Compound  System  Theory  Remark  Result
the aqueous equilibrium [Pt(C2H4NO2)(H2O)2]⁺ + C2H4NO2⁻ ⇌ [Pt(C2H4NO2)2] + 2 H2O  ligand, in any protonation state: glycinate  ωB97M-V/SMD//B3LYP-D4 with 12 explicit outer waters plus a DLPNO-CCSD(T) correction found without them  the same calculation in ωB97M-V/SMD missed its lab check; the method's mean absolute error on like measurements is 2.3 log units  log₁₀ K_bind (25 °C) 15.9
the aqueous equilibrium [Ba(H2O)9]²⁺ + HPO4²⁻ ⇌ [Ba(HPO4)(H2O)7] + 2 H2O  ligand, in any protonation state: phosphate  ωB97M-V/SMD//B3LYP-D4 with 12 explicit outer waters  this method missed its lab check; the method's mean absolute error on like measurements is 2.5 log units  log₁₀ K_bind (25 °C) -2.8; standard Gibbs free energy of reaction at 25 °C 16.3 kJ/mol
aqueous-phase ligand substitution [La(C₂H₄NO₂)(H₂O)₈]²⁺ + C₂H₄NO₂⁻ → [La(C₂H₄NO₂)₂(H₂O)₅]⁺ + 3 H₂O  ligand, in any protonation state: glycinate  r2SCAN-D4/SMD//B3LYP-D4 with 12 explicit outer waters  the same calculation in ωB97M-V/SMD missed its lab check; the method's mean absolute error on like measurements is 2.9 log units  log₁₀ K_bind (25 °C) 1.5
conversion of [Pb(H₂O)₆]²⁺ to [PbBr(H₂O)₄]⁺ in water by uptake of one Br⁻ ion and loss of 2 H₂O  -  PBE0-D3(BJ)/SMD//B3LYP-D4 with no outer waters  the same calculation in ωB97M-V/SMD missed its lab check; the method's mean absolute error on like measurements is 10.0 log units  log₁₀ K_bind (25 °C) 8.9
conversion of [Ge(H₂O)₄]²⁺ to [GeF(H₂O)₂]⁺ in water by uptake of one F⁻ ion and loss of 2 H₂O  -  PBE0-D3(BJ)/SMD//B3LYP-D4 with 12 explicit outer waters  the same calculation in ωB97M-V/SMD missed its lab check; the method's mean absolute error on like measurements is 3.3 log units  log₁₀ K_bind (25 °C) 8.9
the aqueous equilibrium [V(H2O)6]³⁺ + NH2OH ⇌ [V(NH2OH)(H2O)5]³⁺ + H2O  ligand, in any protonation state: hydroxylamine  PBE0-D3(BJ)/SMD//B3LYP-D4 with 12 explicit outer waters  the same calculation in ωB97M-V/SMD missed its lab check; the method's mean absolute error on like measurements is 3.3 log units  log₁₀ K_bind (25 °C) 4.5
conversion of aqueous [Fe(CH₂N₅)(H₂O)₅]⁺ and CH₂N₅⁻ into dissolved [Fe(CH₂N₅)₂(H₂O)₄] plus H₂O  ligand, in any protonation state: 5-aminotetrazolate  PBE0-D3(BJ)/SMD//B3LYP-D4 with no outer waters  the same calculation in ωB97M-V/SMD missed its lab check; the method's mean absolute error on like measurements is 10.0 log units  log₁₀ K_bind (25 °C) 5.3
aqueous complexation reaction [Rh(H₂O)₆]³⁺ + C₂H₄NO₂⁻ = [Rh(C₂H₄NO₂)(H₂O)₄]²⁺ + 2 H₂O  ligand, in any protonation state: glycinate  PBE0-D3(BJ)/SMD//B3LYP-D4 with 12 explicit outer waters  the same calculation in ωB97M-V/SMD missed its lab check; the method's mean absolute error on like measurements is 3.3 log units; a structure keeps a stray imaginary mode  log₁₀ K_bind (25 °C) 19.2
conversion of aqueous [Ru(H₂PO₄)₂(H₂O)₄]⁺ and H₂PO₄⁻ into dissolved [Ru(H₂PO₄)₃(H₂O)₃] plus H₂O  ligand, in any protonation state: phosphate  ωB97M-V/SMD//B3LYP-D4 with 12 explicit outer waters  this method missed its lab check; the method's mean absolute error on like measurements is 2.5 log units  log₁₀ K_bind (25 °C) -1.8; standard Gibbs free energy of reaction at 25 °C 10.3 kJ/mol
the aqueous equilibrium [Ge(H2O)4]²⁺ + H3SiO4⁻ ⇌ [Ge(H3SiO4)(H2O)3]⁺ + H2O  ligand, in any protonation state: silicate  LC-ωPBE-D3(BJ)/SMD//B3LYP-D4 with no outer waters  the same calculation in ωB97M-V/SMD missed its lab check; the method's mean absolute error on like measurements is 10.4 log units  log₁₀ K_bind (25 °C) 24.6
aqueous complexation reaction [Al(H₂O)₆]³⁺ + C₂H₄NO₂⁻ = [Al(C₂H₄NO₂)(H₂O)₄]²⁺ + 2 H₂O  ligand, in any protonation state: glycinate  ωB97M-V/C-PCM//B3LYP-D4 with no outer waters  the same calculation in ωB97M-V/SMD missed its lab check  log₁₀ K_bind (25 °C) 27.4
complexation reaction [Ag(C₃H₄N₂)(OH)] + C₃H₃N₂⁻ → [Ag(C₃H₃N₂)₂]⁻ + H₂O in water  ligand, in any protonation state: imidazole  DLPNO-CCSD(T)/CBS//B3LYP-D4 plus ωB97M-V/SMD solvation with no outer waters  the same calculation in ωB97M-V/SMD missed its lab check; the method's mean absolute error on like measurements is 9.5 log units  log₁₀ K_bind (25 °C) 9.4